Calculated properties

crystal & space group & functional & result \\
\hline
Ca2TaMoO6 & P21/m & DFT (r2SCAN) & magnetization M 0.0 μB per atom \\
Sc$_2$Zr$_3$N$_4$ & #164 & DFT (r2SCAN) & hyperbolic bandwidth 0.00 eV; C*$_{ab}$ 18; L* colour parameter 66.6; a* (redness/greenness) 6; colour coordinate b* 17; minimum plasma energy over polarizations 2.78 eV \\